Calculated properties

Task: estimate the HISS result for the (010) surface of ZrPt6Zn5 in Cmmm (6.0 Å film).
Answer: work function 4.68 eV

Task: estimate the DFT-HSE06 result for a (11-20)-oriented hexagonal CoCu₂ surface in P-6m2 (3.7 Å thick film).
Answer: work function 4.09 eV

Task: estimate the DFT-HSE06 result for a (110)-oriented tetragonal TaRhAl₂ surface in P4/mmm (8.3 Å thick film).
Answer: work function 4.34 eV

Q: What does HISS give for the (100) surface of MgLaZnIn2 in I-4m2 (9.0 Å film)?
A: The work function is 3.28 eV.

Task: estimate the DFT (LDA) result for the (101) surface of tetragonal PdS (palladium sulfide) in P4₂/mmc (15.1 Å thick film).
Answer: work function 5.80 eV

Task: estimate the DFT-r2SCAN result for a (010)-oriented orthorhombic SrRh₂B₂ surface in Fddd (4.7 Å thick film).
Answer: work function 3.75 eV

Task: estimate the DFT-PBEsol result for Se-site As (As_Se) (next to 1 Hf and 2 Ti) in a sheet of Hf₂Ti₂VSe₁₀ (5% As substitution).
Answer: work function 5.33 eV

Task: estimate the DFT-r2SCAN result for a (110)-oriented film of Sc₃AuAl₂ (approx. thickness 10 Å, Zn instead of the outermost Al).
Answer: work function 3.68 eV